Compound  Symmetry  Functional  Interband ε2 (3 eV)  Interband ε2 (5 eV)
LaOs$_2$Al$_2$B  #123  r²SCAN  8.2  12